Simulation summary

RPBE//rev-vdW-DF2 predicts that the surface reaction BHN(C(CH3)(NCH3))(CH3)(ads) → Me-amd(ads) + BH(ads) on Ru(10-11) (Me-amd: N,N'-dimethylacetamidinate) (remark: not checked against measurements) has a reaction energy E_rxn, non-interacting separate adsorbates of -0.12 eV. LAK on r2SCAN geometries predicts that an In atom (bonded to 5 O at 2.07 to 2.18 Å) in amorphous In-Ga-Zn oxide (In:Ga:Zn = 2:3:1) (defect-free, quenched sample 7) (remark: such values missed their lab check, which had only other elements; a learned potential made the glass) has a QCC C_Q for In-115 of -128 MHz. RPBE ΔSCF on r2SCAN+rVV10 geometries gives a C atom (in CH3S; bonded to 3 H and S) of reacted MeSH (split into CH3S (on Rh) and H (on Rh)) on bare Rh(111) (coverage 1.01 per nm²) (remark: its lab check passed, but had no case like this; other products may be lower) a BE(C 1s) relative to the Fermi edge with single-line experimental calibration of 284.94 eV. HSE06//r2SCAN+rVV10 gives the reaction 1/2 Br2(g) → Br(surface) on initially clean InP(110) after adsorption of 5.4 Br atoms per nm² (1.47 nm² cell) (remark: r2SCAN+rVV10 missed its lab check on metals; a rebuilt layer, which a real surface needn't reach) a mean energy of reaction for building up this coverage from zero of -1.48 eV and an avg. reaction energy, initial coverage 4.1 nm⁻², final coverage as stated of -1.31 eV. DD-RSH-CAM predicts that a substitutional carbon impurity at the lead site (C_Pb) in rock-salt lead(II) selenide (space group #225) (remark: a further charge may be stable; this method missed its lab check) has a max. stable charge state q of 2 e. DFT-PBEsol gives the band of the antisymmetric C-H stretch of CH3 bonded to N (the 2nd highest in wavenumber of 3 such; 2 modes per cell) at the reacting site after the step SiMe2(NMe2)2 → SiMe2(NMe2)* + NMe2* on adsorbate-free (-111) face of monoclinic-phase HfO2 (1.3 nm² cell) (remark: such values missed their lab check in r2SCAN+rVV10; the product may have lower forms) an intensity-weighted band center in the harmonic approximation of 2987 cm^-1. DFT-PBEsol gives the band of the symmetric C-H stretch of CH3 bonded to Hf (one mode per cell) at the reacting site after the step O-H* + Hf(MeCp)2Me(OMe) → O-Hf(MeCp)2Me* + MeOH on α-cristobalite SiO2(101) with 4.9 single silanols per nm² (1.6 nm² cell) (remark: not checked against measurements; the product may have lower forms) an IR intensity per cell from the dynamic dipole normal to the surface of 3.8 km/mol. harmonic transition-state theory on rev-vdW-DF2 predicts that the reaction CHCHCCH(O)CH2CH2CC* + O* → CCHCCH(O)CH2CH2CC* + OH* on the Ir(100) surface (remark: this method missed its lab check on barriers) has a log10 of the site-normalized forward rate constant in s⁻¹ at unit coverages, 200 °C of 5.5, a log10 of the site-normalized forward rate constant in s⁻¹ at unit coverages, 300 °C of 6.8, a log10 of the site-normalized forward rate constant in s⁻¹ at unit coverages, 400 °C of 7.8 and a log10(k_rev/s⁻¹) at 300 °C, per site at unit coverages of 9.2. r2SCAN+rVV10 predicts that a shorted capacitor of polar (Pca21) HfO2 (001) between Ti-ended TiN(111) electrodes (8 cation planes thick, rock-salt TiN strained to fit the film, abrupt single-domain model, polarization counted from cubic fluorite, with 1/2 O added and 1/2 H added for each outermost cation at its top interface, polarized away from the top interface, at the interface that the polarization points toward) (remark: not checked against measurements) has an interlayer spacing between the last cation layer of the film and the first electrode layer of 2.60 Å, a rumpling of the electrode's first atomic plane of 0.25 Å, an electrode Bader charge (half nearest the interface) of 4.06 e/nm², an average net Bader charge of the outermost O in the film of -1.34 e and a z(outermost O) − z(outermost cations) in the film (z pointing outward) of 1.39 Å. RPBE at r2SCAN's lattice gives the nitrogen–fluorine complex (N_O–F_O) in argutite (germanium oxide) (charge 0, C2v symmetry, local vibrational mode: the highest of 2) (remark: its lab check passed, but had no case like this; may lie within the host's longitudinal optical band) an ω_harm of 914 cm^-1. PBEsol + non-self-consistent spin-orbit coupling on rescaled r2SCAN geometries gives a substrate-free layer, 1.9 nm thick, parallel to the (10-10) plane of Pt2Al3 (space group #164) (16 atomic layers, both faces Al-terminated, 300 K, current along [1-210]) (remark: not checked against measurements) a ballistic conductance per unit width of 9.23 G₀/nm, a specific ballistic conductance G_b/A of 0.378 ×10¹⁵ S/m², a ratio of ballistic conductance per cross-sectional area to that of the bulk of 0.790 and an electrical conductivity normalized to the bulk value for the same constant relaxation time of 0.720. DFT (LDA) predicts that perovskite-structured KTaO3 ((111) film at +2% biaxial strain, space group Cm, pseudocubic axes a ≤ b ≤ c, single domain at 0 K and fixed strain) (remark: the same calculation in r2SCAN+rVV10 missed its lab check; functionals disagree over twofold along one direction; functionals disagree on how polar it is; the cell is polar, so this may be a frozen ferroelectric's response; the soft mode is very sensitive to the pseudopotentials) has an orientationally averaged static dielectric constant of 1030, a static relative permittivity along the film normal of 357, a static dielectric constant ε_0 in the a direction of 1020, a static dielectric constant along b of 1020 and a zero-frequency relative permittivity for E ∥ c of 1060. harmonic transition-state theory on RPBE//rev-vdW-DF2 gives SiH2I2* → SiHI2* + H* on Co-precovered Co/Si-terminated CoSi(100) (20.5 Co/nm²) (1.17 nm² cell) (remark: an adsorbed state may be short-lived; the saddle is mainly another motion than the bond's breaking; further bonds break past the saddle) a log10(k_rev/s⁻¹) at 300 °C, per site at unit coverages of -3.5. DFT-r2SCAN gives a substitutional yttrium impurity at the silicon site (Y_Si) in niobium disilicide (NbSi2) (space group #180) (rich limits set by the pure elements or spontaneous vacancies, ignoring other compounds) (remark: not checked against measurements) a solution energy of Y under Nb-rich conditions, relative to bulk Y of 2.05 eV and a solution energy of Y under Si-rich conditions, relative to bulk Y of 2.86 eV. harmonic transition-state theory on r2SCAN+rVV10//rev-vdW-DF2 gives the reaction SiH2Cl2* → SiHCl2* + H* on Si-terminated IrSi(011) (axes b < a < c) precovered with 4.4 PF3 per nm² (1.57 nm² cell) (remark: the same calculation in rev-vdW-DF2 missed its lab check on clean surfaces' barriers) a log10 of the rate constant of the forward reaction in s⁻¹ at 200 °C of 7.2, a log10 of the rate constant of the forward reaction in s⁻¹ at 300 °C of 7.8, a log10 of the rate constant of the forward reaction in s⁻¹ at 400 °C of 8.3, a log10(k_rev/s⁻¹) at 300 °C, per site at unit coverages of 4.0 and a log₁₀ of the reaction probability per gas-surface collision at 300 °C, without blocking by the layer of -5.1. r2SCAN+rVV10 predicts that a supported Au_2 cluster on a single layer of MoSe2 (unreacted with the surface) (remark: this method missed its lab check) has an E_upright/heaped − E_flat of -0.28 eV.